[LAK] alpha-caesium chloride: calculated E_g = 5.91 eV [experiment: band gap = 8.3 eV]